Calculations on T′-phase praseodymium cuprate (P = 2.5 GPa) with PBE yield a relative volume variation of -1.735 %.
Calculations on NaCu3O2 (R-3m) (at 10 GPa) with PBEsol yield a relative volume variation of -9.681 %.
With rev-vdW-DF2, we obtain for SnCdS2 (P4mm) (P = 1.5 GPa) a relative volume variation of -6.283 %.
With PBE, we obtain for Ti6NbN7 (R-3m) (P = 9 GPa) a relative volume variation of -2.963 %.